Calculated properties

formula	case	theory	remark	barrier for the same area of wall without the defect [eV]
cerium substituting for aluminum at the 180-degree domain wall on (101̄0) in wurtzite AlN	the zigzag inversion boundary IDB*, charge +1, one defect per 93 Å² of wall, wall moving held flat	LDA on r2SCAN+rVV10 geometries	not checked against measurements	2.976
AlN (wurtzite, V_Al + O_N pair at the 180° DW, wall plane (213̄0))	an IDB* with a kink every 2½ cells, whose step moves those kinks, charge -2, defect at (0.333, 0.667, 0) and (-0.333, 0.333, 0) of the non-polar parent's cell, one defect per 82 Å² of wall	HSE06 on r2SCAN+rVV10 geometries	not checked against measurements	1.011
a vacancy of O at the 180° domain wall on (100) in polar orthorhombic (Pca21) HfO2	with the tetragonal pattern kept and the polar layers in register, charge 0, defect at (0.25, 0.25, 0.25) of the non-polar parent's cell, 4-fold O site, one defect per 51 Å² of wall, wall moving with oxygen staying in its cation tetrahedron	HSE06 on r2SCAN+rVV10 geometries	not checked against measurements; depends on the cell's width	0.337
niobium substituting for gallium at the 180-degree domain wall on (101̄0) in wurtzite GaN	the zigzag inversion boundary IDB*, charge +2, one defect per 99 Å² of wall, wall moving held flat	HSE06 on r2SCAN+rVV10 geometries	not checked against measurements	3.425
La in place of Hf at the 180° domain wall on (010) in polar orthorhombic (Pca21) HfO2	with the tetragonal pattern reversed and the polar layers in register, which is locally Pbca, charge -1, defect at (0, 0, 0) of the non-polar parent's cell, one defect per 53 Å² of wall, wall moving with oxygen crossing the cation plane	r2SCAN on r2SCAN+rVV10 geometries	not checked against measurements	0.856
magnesium substituting for aluminum at the 180-degree domain wall on (213̄0) in wurtzite AlN	an IDB* with a kink every 2½ cells, whose step moves those kinks, at +4% biaxial strain across the polar axis, charge -1, one defect per 83 Å² of wall	r2SCAN on r2SCAN+rVV10 geometries	not checked against measurements	0.678
aluminum substituting for zinc at the 180-degree domain wall on (112̄0) in wurtzite ZnO	the armchair inversion boundary, charge +1, one defect per 116 Å² of wall, wall moving held flat	HSE06 on r2SCAN+rVV10 geometries	not checked against measurements	0.965
Y impurity replacing Hf at the 180° DW on (100) in the polar o-phase (Pca2_1) of HfO₂	with the tetragonal pattern reversed and the polar layers in register, charge -1, defect at (0, 0, 0) of the non-polar parent's cell, one defect per 51 Å² of wall, wall moving with oxygen crossing the cation plane	PBEsol on r2SCAN+rVV10 geometries	not checked against measurements	0.103
La in place of Zr paired with a vacancy of O at the 180° domain wall on (100) in polar orthorhombic (Pca21) ZrO2	with the tetragonal pattern kept and the polar layers in register, charge +1, defect at (0, 0, 0) and (0.25, -0.25, 0.25) of the non-polar parent's cell, 3-fold O site, one defect per 51 Å² of wall, wall moving with oxygen staying in its cation tetrahedron	r2SCAN+rVV10	not checked against measurements; depends on the cell's width	0.171
Gd in place of Zr at the 180° domain wall on (010) in polar orthorhombic (Pca21) ZrO2	with the tetragonal pattern reversed and the polar layers in register, which is locally Pbca, charge -1, defect at (0, 0, 0) of the non-polar parent's cell, one defect per 54 Å² of wall, wall moving with oxygen crossing the cation plane	LDA on r2SCAN+rVV10 geometries	not checked against measurements	0.690
N impurity replacing O at the 180° DW on (100) in the polar o-phase (Pca2_1) of HfO₂	with the tetragonal pattern kept and the polar layers in register, charge -1, defect at (0.25, 0.25, 0.25) of the non-polar parent's cell, 4-fold O site, one defect per 51 Å² of wall, wall moving with oxygen staying in its cation tetrahedron	PBEsol on r2SCAN+rVV10 geometries	not checked against measurements; depends on the cell's width	0.321
Y_Zr–V_O pair at the 180° domain wall lying in the (010) plane of the polar o-phase (Pca2₁) of ZrO₂	with the tetragonal pattern kept and the polar layers in register, charge +1, defect at (0, 0, 0) and (-0.25, -0.25, -0.25) of the non-polar parent's cell, 3-fold O site, one defect per 54 Å² of wall, wall moving with oxygen staying in its cation tetrahedron	r2SCAN+rVV10	not checked against measurements	0.096
Si in place of Hf paired with a vacancy of O at the 180° domain wall on (010) in polar orthorhombic (Pca21) Hf0.5Zr0.5O2	with the tetragonal pattern kept and the polar layers in register, cations ordered in planes that alternate along c, charge 0, defect at (0, 0, 0) and (0.25, -0.25, 0.25) of the non-polar parent's cell, 3-fold O site, one defect per 53 Å² of wall, wall moving with oxygen staying in its cation tetrahedron	r2SCAN on r2SCAN+rVV10 geometries	not checked against measurements	0.158
a proton bound to O at the 180° domain wall on (11-20) in R3c LiTaO3	the Y wall, charge +1, defect at (0.625, 0.875, 0.25) of the non-polar parent's rhombohedral cell, one defect per 81 Å² of wall	LDA on r2SCAN+rVV10 geometries	not checked against measurements	0.126
N replacing O at the 180° (100) DW in tetragonal-phase PbTiO₃	with a and b clamped to SrTiO3, charge -1, defect at (0.5, 0.5, 0) of the non-polar parent's cell, one defect per 65 Å² of wall, wall moving held flat	r2SCAN+rVV10	not checked against measurements	0.317
La impurity replacing Hf at the 180° DW on (100) in the polar o-phase (Pca2_1) of Hf₀.₅Zr₀.₅O₂	with the tetragonal pattern kept and the polar layers in register, cations ordered in planes that alternate along c, charge -1, defect at (0, 0, 0) of the non-polar parent's cell, one defect per 51 Å² of wall, wall moving with oxygen staying in its cation tetrahedron	r2SCAN+rVV10	not checked against measurements; depends on the cell's width	0.281
Al impurity replacing Hf at the 180° DW on (010) in the polar o-phase (Pca2_1) of HfO₂	with the tetragonal pattern kept and the polar layers in register, charge -1, defect at (0, 0, 0) of the non-polar parent's cell, one defect per 53 Å² of wall, wall moving with oxygen staying in its cation tetrahedron	HSE06 on r2SCAN+rVV10 geometries	not checked against measurements	0.254
barium vacancy located in the (100) 180° domain wall of tetragonal BaTiO₃	with a and b clamped to SrTiO3, charge -2, defect at (0, 0, 0) of the non-polar parent's cell, one defect per 65 Å² of wall, wall moving held flat	r2SCAN on r2SCAN+rVV10 geometries	not checked against measurements	0.312
Y impurity replacing Hf at the 180° DW on (010) in the polar o-phase (Pca2_1) of Hf₀.₅Zr₀.₅O₂	with the tetragonal pattern reversed and the polar layers in register, which is locally Pbca, cations ordered in planes that alternate along c, charge -1, defect at (0, 0, 0) of the non-polar parent's cell, one defect per 53 Å² of wall, wall moving with oxygen crossing the cation plane	LDA on r2SCAN+rVV10 geometries	not checked against measurements	0.766
beryllium substituting for aluminum at the 180-degree domain wall on (213̄0) in wurtzite AlN	an IDB* with a kink every 2½ cells, whose step moves those kinks, charge -1, one defect per 82 Å² of wall	PBEsol on r2SCAN+rVV10 geometries	not checked against measurements	0.940
F-doped tetragonal PbTiO₃ (F on the O site at a head-to-tail 90° (101) domain wall)	charge +1, defect at (0.5, 0, 0.5) of the non-polar parent's cell, one defect per 89 Å² of wall	r2SCAN+rVV10	not checked against measurements; a lower bound	0.043
C in place of N at the 180° domain wall on (10-10) in wurtzite AlN	the zigzag inversion boundary IDB*, at +4% biaxial strain across the polar axis, charge -1, one defect per 94 Å² of wall, wall moving held flat	HSE06 on r2SCAN+rVV10 geometries	not checked against measurements	1.975
nitrogen substituted for oxygen at the 180° domain wall on the (112̄0) plane of LiNbO₃ (space group R3c)	the Y wall, charge -1, defect at (0.25, 0.625, 0.875) of the non-polar parent's rhombohedral cell, one defect per 82 Å² of wall	r2SCAN on r2SCAN+rVV10 geometries	not checked against measurements	0.214
Al_Hf–V_O pair at the 180° domain wall lying in the (100) plane of the polar o-phase (Pca2₁) of Hf₀.₅Zr₀.₅O₂	with the tetragonal pattern reversed and the polar layers in register, cations ordered in planes that alternate along c, charge +1, defect at (0, 0, 0) and (0.25, -0.25, 0.25) of the non-polar parent's cell, 3-fold O site, one defect per 51 Å² of wall, wall moving with oxygen crossing the cation plane	PBEsol on r2SCAN+rVV10 geometries	not checked against measurements	0.116